Calculated properties

Compound & System & Functional & Shortest bond from adsorbate Si to surface Pd [Å] \\
\hline
SiH3(NMe2) adsorbed on bare Pd(111) & coverage 0.95 per nm², reacted: split into SiC2H7N (on Pd) and 2 × H (on Pd), 2 Si-H bonds opened & vdW-DF2 & 2.33 \\